Simulation summary

We ran rev-vdW-DF2 on rhombohedral GeScSbTe4 in R3m (biaxial ε∥ = +1.6%, (0001) plane) and found that its strain normal to the (0001) plane is -1.550 %.
We ran PBE+D3(BJ) on rhombohedral LiAsBr4 in R-3m and found that its energy of formation is -0.75 eV/atom.
When spinel CdCr2S4 in Fd-3m (+0.75% biaxial strain in the (001) plane) is calculated with PET-OMat-S (machine-learned potential), the lowest optical phonon at the zone centre (negative if imaginary) is 86.50 cm⁻¹.
We ran PBE on orthorhombic Al2Pt2Co in Imm2 (constrained to the CoNi2Al2 lattice) and found that its density of states within about 0.2 eV of the Fermi level is 0.550 states/eV per atom.
When cubic FeLaO3 in Pm-3m is calculated with PBEsol, the net moment is 0.56 μB/atom. When FeLaO3 (orthorhombic perovskite, Pnma) is measured, the saturation moment per atom is 0.0088 μB (single crystal, in a saturating field, weak ferromagnetic moment of canted antiferromagnet).
When tetragonal Zn5S3Se2 in I-4m2 is calculated with Stillinger-Weber (force field), the bulk modulus is 79 GPa.
We ran PBEsol on orthorhombic Ag2La in Imma and found that its lattice constant a is 4.792 Å, its lattice constant b is 7.163 Å, its lattice constant c is 8.131 Å, its density is 8.439 g/cm³, its mean distance to the nearest neighbour is 2.912 Å and its shortest distance from La to its first shell of neighbours is 3.211 Å.
We ran PBEsol on CoCuCr4O8 in F-43m (remark: not the ground state; doubtful) and found that its energy of formation is -1.66 eV/atom.